Relaxed structures from a DFT study of interstitial Li at the B core of the 90° Shockley partial in BAs (F-43m)

They can include metastable forms and reference structures, such as a clean host or a free molecule. Learned potentials proposed many of the starting structures, and made any amorphous part.

The defect in the dipole's cell (As288B288Li, charge -1), relaxed in r2SCAN:
577
Lattice="16.5858 -16.6472 0.0114 18.557 16.6472 -0.0169 0 0 13.5337" pbc="T T T"
As 17.329 -14.206 0.028
B 19.239 -13.495 0.027
As 13.282 -11.453 0.021
As 19.152 -11.424 0.02
B 15.235 -10.743 0.022
B 21.067 -10.702 0.013
As 9.279 -8.693 0.018
As 15.202 -8.66 0.017
As 21.038 -8.65 0.011
B 11.253 -7.978 0.005
B 17.16 -7.966 0.017
As 17.182 -5.89 0.017
As 22.982 -5.92 0.004
B 24.921 -5.269 0.014
B 7.25 -5.184 0.012
B 13.261 -5.187 0.012
B 19.145 -5.199 0.013
As 24.954 -3.229 0.017
As 30.629 -3.201 0.005
As 7.158 -3.092 0.006
As 13.357 -3.1 0.015
As 19.231 -3.125 0.016
B 3.211 -2.429 0.027
B 15.368 -2.41 0.016
B 21.203 -2.444 0.008
As 32.313 -0.375 0.02
As 15.589 -0.337 0.03
B 30.34 0.287 0.025
B 0.994 0.354 0.039
B 17.572 0.353 0.017
As 17.798 2.426 0.014
As 29.982 2.361 0.023
As 6.487 2.494 0.01
As 12.069 2.597 0.024
B 25.82 3.011 0.005
B 19.787 3.116 0.014
B 31.927 3.116 0.016
B 14.01 3.189 0.011
As 25.844 5.124 0.002
As 14.079 5.239 0.008
As 19.89 5.191 0.01
B 27.838 5.831 0.005
B 16.022 5.91 0.007
B 21.873 5.87 0.011
As 10.248 7.988 -0.009
As 16.051 7.971 0.006
As 21.903 7.956 0.008
B 12.193 8.635 0.001
B 23.873 8.646 0.009
B 17.993 8.664 0.004
As 12.184 10.669 0.007
As 17.973 10.734 0.004
As 23.852 10.742 0.005
B 14.098 11.389 -0.004
B 19.912 11.433 0.004
As 19.834 13.508 0.006
B 15.934 14.185 0.001
B 26.881 -2.602 0.051
Li 11.046 -1.361 0.066
As 2.99 -0.338 0.069
B 6.723 0.4 0.085
As 27.088 -0.592 0.196
B 11.64 0.64 0.315
B 9.951 0.581 0.991
As 9.329 2.552 1.525
As 10.264 -3.073 1.645
B 7.36 5.973 1.645
As 14.411 -14.219 1.716
B 16.335 -13.501 1.718
As 16.238 -11.429 1.712
As 22.039 -11.392 1.696
B 12.254 -10.793 1.712
B 18.173 -10.728 1.71
As 12.236 -8.682 1.704
As 18.139 -8.657 1.707
As 23.93 -8.642 1.68
B 8.285 -7.981 1.711
B 14.21 -7.974 1.71
B 20.08 -7.956 1.704
B 25.87 -7.992 1.696
As 25.869 -5.963 1.704
As 8.277 -5.859 1.702
As 14.231 -5.879 1.712
As 20.101 -5.891 1.705
B 27.808 -5.338 1.717
B 10.271 -5.171 1.659
B 16.214 -5.194 1.71
B 22.05 -5.208 1.698
As 27.81 -3.327 1.728
As 4.236 -3.106 1.723
As 16.303 -3.113 1.716
As 22.126 -3.14 1.705
B 29.692 -2.563 1.711
B 24.081 -2.48 1.707
B 6.189 -2.365 1.739
B 12.398 -2.362 1.701
B 18.293 -2.424 1.709
As 29.427 -0.533 1.724
As 18.496 -0.351 1.708
As 24.261 -0.404 1.714
B 20.502 0.337 1.697
B 33.248 0.344 1.697
B 14.716 0.375 1.73
As 26.737 2.301 1.725
As 20.749 2.407 1.7
As 3.639 2.456 1.712
As 14.905 2.45 1.706
B 28.87 2.962 1.706
B 16.867 3.131 1.705
B 22.785 3.067 1.702
B 5.515 3.198 1.693
B 11.176 3.323 1.691
As 28.828 5.102 1.7
As 16.966 5.203 1.7
As 22.857 5.158 1.699
As 11.201 5.326 1.695
B 24.859 5.822 1.709
B 13.142 5.943 1.697
B 18.928 5.893 1.7
As 24.873 7.941 1.7
As 13.158 7.979 1.699
As 18.964 7.968 1.698
B 15.089 8.663 1.696
B 20.923 8.661 1.698
As 15.07 10.719 1.695
As 20.906 10.744 1.698
B 16.993 11.423 1.695
B 22.86 11.453 1.698
As 16.918 13.491 1.692
B 18.83 14.201 1.695
As 18.625 16.293 1.7
As 12.755 -0.259 1.793
B 26.201 0.276 1.767
B 3.962 0.377 1.774
As 6.027 -0.266 1.877
As 9.846 -0.239 3.034
B 9.382 -2.301 3.315
B 8.347 3.281 3.253
As 8.33 5.305 3.313
As 17.334 -14.203 3.411
B 19.243 -13.488 3.412
As 13.287 -11.454 3.402
As 19.154 -11.42 3.402
B 15.238 -10.743 3.402
B 21.073 -10.711 3.395
As 9.277 -8.697 3.401
As 15.205 -8.662 3.4
As 21.043 -8.652 3.393
B 11.248 -7.969 3.392
B 17.162 -7.966 3.398
B 22.975 -7.96 3.378
As 11.256 -5.852 3.381
As 17.185 -5.89 3.398
As 22.987 -5.913 3.39
B 24.927 -5.26 3.392
B 13.248 -5.165 3.401
B 19.146 -5.196 3.396
B 7.302 -5.119 3.403
As 24.962 -3.216 3.405
As 30.644 -3.204 3.407
As 13.313 -3.067 3.422
As 19.237 -3.124 3.398
As 7.283 -2.98 3.402
B 26.894 -2.595 3.415
B 3.194 -2.433 3.407
B 15.343 -2.405 3.409
B 21.203 -2.436 3.398
As 27.123 -0.587 3.358
As 21.405 -0.365 3.402
As 32.352 -0.37 3.388
As 2.972 -0.34 3.422
As 15.56 -0.331 3.448
B 23.382 0.281 3.433
B 30.389 0.294 3.363
B 0.999 0.356 3.401
B 17.564 0.354 3.415
As 23.726 2.347 3.42
As 17.799 2.427 3.397
As 29.99 2.361 3.383
As 12.026 2.494 3.376
As 6.467 2.56 3.398
B 25.815 2.986 3.443
B 13.977 3.148 3.393
B 19.791 3.115 3.39
B 31.934 3.116 3.384
As 25.844 5.108 3.42
As 14.063 5.215 3.388
As 19.893 5.194 3.389
B 27.837 5.825 3.395
B 16.012 5.895 3.39
B 21.879 5.875 3.388
B 10.248 5.98 3.378
As 10.25 8.005 3.386
As 16.046 7.96 3.387
As 21.911 7.967 3.387
B 12.195 8.645 3.394
B 17.989 8.657 3.389
B 23.888 8.666 3.389
As 12.189 10.677 3.401
As 17.97 10.728 3.387
As 23.881 10.778 3.387
B 14.106 11.389 3.395
B 19.907 11.428 3.388
As 19.826 13.503 3.386
B 15.948 14.186 3.386
B 11.785 0.406 3.452
B 6.923 0.564 3.699
B 8.567 0.56 4.406
As 9.188 2.526 4.929
B 7.37 5.962 5.03
As 14.404 -14.222 5.1
B 16.332 -13.505 5.103
As 16.236 -11.432 5.097
As 22.038 -11.383 5.093
B 12.279 -10.761 5.091
B 18.171 -10.731 5.094
As 12.251 -8.666 5.084
As 18.136 -8.66 5.091
As 23.938 -8.642 5.064
B 8.285 -7.978 5.091
B 14.218 -7.964 5.089
B 20.075 -7.963 5.085
B 25.873 -7.971 5.083
As 8.285 -5.854 5.09
As 14.237 -5.876 5.088
As 20.094 -5.9 5.087
As 25.874 -5.937 5.089
B 27.813 -5.292 5.103
B 16.217 -5.193 5.088
B 22.036 -5.218 5.082
B 10.268 -5.133 5.072
As 27.808 -3.258 5.113
As 22.113 -3.163 5.088
As 4.219 -3.124 5.09
As 16.307 -3.117 5.091
As 10.286 -3.012 5.054
B 24.045 -2.495 5.092
B 29.681 -2.501 5.09
B 6.151 -2.369 5.091
B 18.293 -2.423 5.086
B 12.331 -2.345 5.127
As 24.358 -0.473 5.098
As 29.557 -0.401 5.076
As 18.494 -0.349 5.093
B 20.467 0.343 5.081
B 33.272 0.344 5.084
B 3.846 0.373 5.128
B 14.577 0.375 5.148
As 26.98 2.304 5.112
As 14.885 2.444 5.093
As 20.73 2.413 5.086
As 3.637 2.463 5.093
B 16.858 3.124 5.085
B 22.749 3.091 5.085
B 28.951 3.062 5.087
B 5.521 3.218 5.094
B 11.125 3.186 5.062
As 11.174 5.245 5.063
As 16.962 5.199 5.082
As 22.845 5.171 5.084
As 28.877 5.153 5.082
B 24.845 5.843 5.089
B 13.12 5.906 5.079
B 18.927 5.888 5.081
As 13.146 7.956 5.082
As 18.963 7.963 5.08
As 24.869 7.952 5.083
B 15.085 8.643 5.079
B 20.922 8.654 5.08
As 15.074 10.697 5.078
As 20.902 10.736 5.078
B 16.994 11.418 5.08
B 22.853 11.441 5.078
As 16.926 13.49 5.078
B 18.841 14.201 5.082
As 18.658 16.296 5.088
As 5.797 -0.286 5.178
As 12.496 -0.255 5.247
B 27.551 0.268 5.164
As 8.673 -0.267 6.41
B 9.128 -2.329 6.671
B 23.348 0.283 6.72
B 8.344 3.261 6.662
As 8.321 5.29 6.716
B 10.247 5.957 6.75
As 17.334 -14.205 6.799
B 19.243 -13.493 6.796
As 13.287 -11.45 6.787
As 19.154 -11.421 6.787
B 15.237 -10.74 6.789
B 21.069 -10.699 6.78
As 9.277 -8.694 6.783
As 15.203 -8.658 6.784
As 21.041 -8.646 6.777
B 11.251 -7.973 6.771
B 17.16 -7.965 6.783
B 22.975 -7.959 6.76
As 11.268 -5.864 6.755
As 17.179 -5.889 6.782
As 22.986 -5.912 6.769
B 24.93 -5.258 6.784
B 7.252 -5.175 6.779
B 13.259 -5.178 6.778
B 19.14 -5.199 6.779
As 24.958 -3.212 6.784
As 30.645 -3.217 6.766
As 7.185 -3.082 6.774
As 13.341 -3.09 6.78
As 19.224 -3.126 6.78
B 26.897 -2.595 6.828
B 3.214 -2.429 6.798
B 15.354 -2.414 6.78
B 21.187 -2.439 6.772
As 21.373 -0.364 6.769
As 32.369 -0.374 6.772
As 2.999 -0.337 6.845
As 15.574 -0.339 6.791
B 30.428 0.298 6.759
B 1.008 0.355 6.819
B 6.742 0.396 6.848
B 17.556 0.352 6.776
As 23.717 2.347 6.756
As 17.792 2.425 6.778
As 29.998 2.364 6.785
As 6.49 2.491 6.776
As 12.063 2.561 6.79
B 25.811 2.978 6.766
B 19.781 3.117 6.776
B 31.938 3.121 6.782
B 14 3.182 6.776
As 25.842 5.106 6.765
As 14.076 5.233 6.774
As 19.887 5.192 6.775
B 27.834 5.827 6.767
B 16.02 5.907 6.774
B 21.871 5.872 6.776
As 10.25 7.989 6.755
As 16.052 7.967 6.773
As 21.903 7.957 6.774
B 12.19 8.646 6.773
B 23.873 8.648 6.775
B 17.993 8.661 6.772
As 12.183 10.685 6.781
As 17.975 10.732 6.772
As 23.855 10.745 6.771
B 14.106 11.38 6.763
B 19.913 11.431 6.772
As 19.838 13.507 6.775
B 15.947 14.181 6.768
As 27.127 -0.595 7.028
B 11.602 0.577 7.062
B 9.951 0.57 7.757
As 29.44 -0.544 8.324
As 9.326 2.546 8.293
As 23.931 -8.645 8.445
B 10.275 -5.131 8.419
As 10.3 -3.011 8.356
As 24.181 -0.404 8.436
B 11.175 3.316 8.447
B 7.361 5.971 8.41
As 14.409 -14.219 8.485
B 16.334 -13.502 8.487
As 16.237 -11.43 8.479
As 22.039 -11.394 8.462
B 12.253 -10.793 8.475
B 18.171 -10.73 8.477
As 12.234 -8.681 8.468
As 18.137 -8.659 8.473
B 8.287 -7.974 8.475
B 14.208 -7.973 8.477
B 20.077 -7.96 8.47
B 25.873 -7.998 8.459
As 25.872 -5.971 8.465
As 14.228 -5.878 8.476
As 20.094 -5.896 8.469
As 8.286 -5.847 8.464
B 27.802 -5.315 8.501
B 16.209 -5.195 8.476
B 22.042 -5.216 8.463
As 27.795 -3.288 8.524
As 4.24 -3.106 8.489
As 16.293 -3.115 8.479
As 22.107 -3.149 8.463
B 29.695 -2.568 8.458
B 24.057 -2.49 8.472
B 6.194 -2.365 8.499
B 18.279 -2.425 8.473
B 12.381 -2.35 8.45
As 12.731 -0.279 8.527
As 18.461 -0.349 8.477
B 20.44 0.339 8.458
B 33.242 0.343 8.472
B 3.967 0.377 8.546
B 14.695 0.369 8.493
As 26.726 2.292 8.506
As 14.9 2.445 8.469
As 20.731 2.408 8.467
As 3.641 2.456 8.48
B 28.868 2.966 8.466
B 16.862 3.129 8.471
B 22.769 3.076 8.463
B 5.516 3.197 8.458
As 28.824 5.104 8.46
As 16.964 5.201 8.466
As 22.851 5.162 8.466
As 11.203 5.319 8.456
B 24.857 5.82 8.471
B 13.141 5.941 8.461
B 18.927 5.892 8.466
As 24.875 7.943 8.464
As 13.158 7.978 8.465
As 18.963 7.968 8.465
B 15.089 8.662 8.464
B 20.923 8.661 8.465
As 15.071 10.716 8.464
As 20.907 10.744 8.465
B 16.993 11.421 8.463
B 22.861 11.453 8.464
As 16.919 13.488 8.461
B 18.83 14.2 8.465
As 18.624 16.291 8.477
As 6.032 -0.266 8.639
B 26.156 0.265 8.595
As 9.845 -0.235 9.794
B 9.389 -2.297 10.048
B 8.347 3.281 10.015
B 22.967 -7.978 10.144
As 11.255 -5.847 10.135
As 21.343 -0.369 10.15
As 32.277 -0.382 10.127
B 23.301 0.29 10.131
B 30.249 0.296 10.101
As 29.965 2.37 10.144
As 12.026 2.497 10.134
B 31.923 3.11 10.15
As 8.329 5.304 10.08
B 10.248 5.976 10.14
B 15.934 14.183 10.149
As 17.33 -14.206 10.179
B 19.24 -13.491 10.179
As 13.279 -11.457 10.167
As 19.15 -11.425 10.169
B 15.233 -10.748 10.168
B 21.069 -10.719 10.161
As 9.276 -8.695 10.164
As 15.201 -8.665 10.166
As 21.036 -8.662 10.159
B 11.247 -7.966 10.155
B 17.159 -7.97 10.165
As 17.179 -5.894 10.164
As 22.97 -5.939 10.152
B 24.911 -5.314 10.151
B 13.248 -5.165 10.17
B 19.14 -5.202 10.161
B 7.304 -5.117 10.165
As 24.922 -3.294 10.152
As 30.63 -3.198 10.172
As 13.311 -3.066 10.169
As 19.222 -3.13 10.16
As 7.287 -2.979 10.16
B 26.823 -2.598 10.224
B 3.193 -2.434 10.172
B 15.341 -2.405 10.177
B 21.184 -2.445 10.156
As 2.968 -0.341 10.191
As 15.557 -0.331 10.208
B 0.99 0.355 10.174
B 11.789 0.412 10.192
B 17.554 0.355 10.187
As 17.795 2.428 10.164
As 23.707 2.353 10.179
As 6.468 2.56 10.163
B 25.808 2.996 10.214
B 13.978 3.148 10.157
B 19.785 3.118 10.159
As 25.838 5.114 10.185
As 14.064 5.214 10.152
As 19.891 5.196 10.157
B 27.835 5.826 10.159
B 16.013 5.896 10.157
B 21.877 5.878 10.156
As 10.25 7.999 10.15
As 16.046 7.961 10.155
As 21.911 7.968 10.154
B 12.194 8.642 10.158
B 17.989 8.657 10.156
B 23.889 8.666 10.153
As 12.185 10.674 10.17
As 17.969 10.729 10.155
As 23.882 10.778 10.151
B 14.098 11.392 10.16
B 19.906 11.427 10.155
As 19.825 13.502 10.154
As 26.512 -0.59 10.446
B 6.922 0.563 10.461
B 8.565 0.563 11.161
As 24.247 -0.56 11.717
As 9.187 2.528 11.695
As 12.25 -8.666 11.848
As 23.934 -8.649 11.832
B 25.87 -7.983 11.85
B 10.27 -5.155 11.836
B 22.029 -5.238 11.845
As 22.084 -3.186 11.846
As 10.267 -3.043 11.782
B 24.026 -2.576 11.837
B 6.147 -2.369 11.848
As 29.463 -0.408 11.841
B 33.2 0.339 11.843
B 11.125 3.189 11.821
As 11.174 5.248 11.828
As 28.874 5.16 11.848
B 13.122 5.904 11.843
B 18.928 5.89 11.85
B 7.368 5.958 11.797
As 13.147 7.952 11.846
As 18.963 7.965 11.847
As 24.868 7.955 11.848
B 15.083 8.647 11.846
B 20.922 8.655 11.847
As 15.068 10.704 11.846
As 20.902 10.736 11.845
B 16.989 11.422 11.845
B 22.854 11.439 11.843
As 16.916 13.495 11.845
B 18.832 14.201 11.846
As 18.619 16.291 11.846
As 14.387 -14.224 11.866
B 16.321 -13.511 11.868
As 16.229 -11.437 11.863
As 22.036 -11.386 11.86
B 12.277 -10.76 11.858
B 18.166 -10.737 11.861
As 18.131 -8.665 11.857
B 8.285 -7.981 11.858
B 14.218 -7.966 11.856
B 20.071 -7.97 11.852
As 25.868 -5.954 11.856
As 8.281 -5.859 11.853
As 14.238 -5.879 11.853
As 20.086 -5.909 11.852
B 27.805 -5.306 11.868
B 16.218 -5.195 11.857
As 27.787 -3.275 11.887
As 4.216 -3.126 11.854
As 16.309 -3.118 11.857
B 29.65 -2.5 11.854
B 18.295 -2.424 11.856
B 12.351 -2.346 11.881
As 5.793 -0.285 11.939
As 18.494 -0.35 11.865
B 20.47 0.344 11.851
B 3.844 0.373 11.893
B 14.612 0.387 11.914
As 26.974 2.337 11.892
As 20.729 2.415 11.854
As 3.635 2.462 11.86
As 14.893 2.454 11.858
B 16.864 3.128 11.855
B 22.748 3.091 11.853
B 28.947 3.073 11.859
B 5.519 3.216 11.859
As 16.964 5.202 11.85
As 22.845 5.174 11.851
B 24.844 5.849 11.857
As 12.55 -0.218 11.969
B 27.493 0.294 11.97
As 8.649 -0.256 13.17
B 9.085 -2.362 13.429
B 8.343 3.261 13.428
B 22.972 -7.965 13.527
As 11.27 -5.872 13.522
As 21.429 -0.373 13.512
B 23.466 0.297 13.5
As 23.746 2.363 13.515
As 8.32 5.29 13.485
B 10.246 5.956 13.519
